Simulation summary

Formula, Space group, Functional, Density of states within about 0.4 eV of the Fermi level [states/eV per atom]
Hf2ZrV3N6, P-62m, HSE06 hybrid DFT, 0.380